Crystal, Case, Functional, Remark, "Energy change of the surface reaction, each species adsorbed on its own [eV]"
bond cleavage in H2O* to yield OH* and H* on Ru(0001) with an acetylacetonate adlayer of 2.5 ligands nm⁻², "1.59 nm² cell, acac: acetylacetonate", RPBE//rev-vdW-DF2, not checked against measurements, -0.35